Crystal & Functional & Remark & Shortest distance to an Mn atom at the most stable adsorption site [Å] & Height h at the preferred adsorption site, above the top atom of the clean surface [Å] & Bader charge at the most stable site [e] & Unsigned Hirshfeld spin moment of the adatom in its ground-state adsorption site [μB] \\
\hline
a single W adatom on Ta(110) with Mn in a quarter of its top layer & DFT (PBEsol) & a lower site may have been missed; the clean slab's structure differs between functionals; the added element's arrangement is assumed & 2.21 & 1.19 & -0.54 & 0.01 \\